* Si adatom on the C40-type TaSi₂(101̄1) surface terminated by Si atoms, surface atoms displaced to the lowest-energy structure found in the as-cut cell: r²SCAN (remark: not checked against measurements) effective formation energy for the stoichiometric composition of the bulk at 300 °C, relative to that bulk 0.16 eV
* TiSi₂ (titanium silicide) in Cmcm, No. 63, Ti-site vacancy: RPBE (remark: the same calculation in r2SCAN missed its lab check on diffusion in compounds) effective formation energy at 300 °C and exact stoichiometry 0.81 eV
* the Ni adatom on Ni/Si-terminated δ-Ni2Si(001), ideal cut, lowest-energy termination: GGA-PBEsol (remark: not checked against measurements; this ideal face wouldn't be stable in equilibrium) effective formation energy for the stoichiometric composition of the bulk at 300 °C, relative to that bulk -0.10 eV
* Si monovacancy on the Si termination of CuAl₂-type Ta₂Si(211), surface atoms displaced to the lowest-energy structure found in the as-cut cell: r²SCAN (remark: not checked against measurements; this form of the face wouldn't be stable in equilibrium) effective formation energy for the stoichiometric composition of the bulk at 300 °C, relative to that bulk 0.33 eV